DFT results

compound	symmetry	case	method	remark	result
Be2SnGeP4	I-4	(100) surface, 10.5 Å film	HSE06	doubtful: the cells may differ in a second way, such as a distortion that only some of them made, so their differences needn't come from the stated change	electron affinity 4.03 eV
AlNb4C2P	P-6m2	neutral point defect Al_{Nb} (site 1 of 2), 32-site supercell	r2SCAN	-	average DOS within approximately ±0.4 eV of the Fermi level 0.369 states/eV per atom
Ni4Ta5P4	P-1	neutral point defect V_{Ta} (11-fold site), 26-site supercell	r2SCAN	-	mean radial shift ⟨Δr⟩ of the defect's first neighbours (negative if inward) -0.026 Å; maximum displacement of a host atom from its unrelaxed position 0.103 Å
Au3PdLa2Ge4	P4mm	point defect Pt_{Au} (5-fold site), 1 out of 12	r²SCAN+SOC	-	average DOS within approximately ±0.4 eV of the Fermi level 0.366 states/eV per atom
VRh3	Pm-3m	(311) surface, 6.8 Å film	r2SCAN	-	mean nearest-neighbour (NN) spacing 2.415 Å; geometric slab thickness excluding atomic radii 5.421 Å; smallest interatomic separation 2.258 Å
ordered Sc0.875Al0.125N	R-3m	point defect O_{N} (site 2 of 4), with 12.5% oxygen	HSE06	-	calculated max. energy gap near EF 0.947 eV; calculated energy gap between occupied and unoccupied states 0.000 eV
In4Ag2PdBa	R-3m	-	PBEsol	doubtful	average DOS within approximately ±0.2 eV of the Fermi level 0.407 states/eV per atom
W3Se4STe	P1	-	GFN1-xTB (tight binding)	doubtful: it relaxed to a cell whose proportions differ from the given one's by over 8%	electron effective mass m* 0.52 m_0